Simulation summary

DFT-r2SCAN predicts that a Ga atom (bonded to 4 O; 3.52 Å from the defect) at an O vacancy holding one H (charge +1; as H on metal; the missing O was bonded to 1 In and 2 Ga; nearest metals Ga at 1.8 Å, Ga at 2.0 Å, In at 2.5 Å, In at 3.2 Å and Zn at 3.2 Å) in amorphous phase of InGaZnO4 (270 K/ps quench) (remark: not checked against measurements; a learned potential made the glass; includes a lasting rearrangement of the glass; without the cell's charged background, about 0.2 eV higher per unit of positive charge; with the core hole its sign may differ) has an initial-state Ga 1s binding-energy shift (relative to its element's mean in the defect-free film) of 0.31 eV and an initial-state Ga 1s binding-energy shift (relative to the same atom without the defect) of -0.02 eV. DFT-r2SCAN predicts that a Ga atom (neighbours O at 1.83, 1.83, 1.84 and 1.88 Å; nearest metal Zn at 3.06 Å; 2.4 Å from the defect) at interstitial H (charge +1; as a hydroxyl; nearest metals Ga at 2.4 Å, Zn at 2.5 Å, Zn at 2.5 Å, Zn at 2.6 Å and Zn at 2.8 Å) in amorphous oxide of Ga and Zn in the atomic ratio 1:2 (remark: not checked against measurements; a learned potential made the glass; includes a lasting rearrangement of the glass; without the cell's charged background, about 0.2 eV higher per unit of positive charge; with the core hole its sign may differ) has an initial-state Ga 1s binding-energy shift (relative to its element's mean in the defect-free film) of 0.40 eV and an initial-state Ga 1s binding-energy shift (relative to the same atom without the defect) of 0.64 eV. DFT-r2SCAN gives a Ga atom (with a share of the trapped electrons; neighbours O at 1.85, 1.88 and 1.91 Å; nearest metal Zn at 2.72 Å; 1.71 Å from the defect) at an O vacancy (charge 0; the missing O was bonded to 1 In, 1 Ga and 2 Zn; nearest metals Ga at 1.7 Å, Zn at 1.8 Å, Zn at 1.9 Å, In at 2.6 Å and Ga at 3.3 Å) in amorphous In-Ga-Zn-O (In:Ga:Zn = 3:1:2) (remark: not checked against measurements; a learned potential made the glass; with the core hole its sign may differ) an initial-state Ga 1s binding-energy shift (relative to its element's mean in the defect-free film) of 0.40 eV and an initial-state Ga 1s binding-energy shift (relative to the same atom without the defect) of 0.19 eV. DFT-r2SCAN predicts that a Ga atom (bonded to 4 O; 2.55 Å from the defect) at interstitial H (charge +1; as a hydroxyl; nearest metals Ga at 2.6 Å, In at 2.6 Å, Ga at 2.7 Å, In at 2.8 Å and In at 3.0 Å) in amorphous In-Ga-Zn-O (In:Ga:Zn = 2:3:1) (remark: not checked against measurements; a learned potential made the glass; without the cell's charged background, about 0.2 eV higher per unit of positive charge; with the core hole its sign may differ) has an initial-state Ga 1s binding-energy shift (relative to its element's mean in the defect-free film) of 0.39 eV and an initial-state Ga 1s binding-energy shift (relative to the same atom without the defect) of 0.10 eV.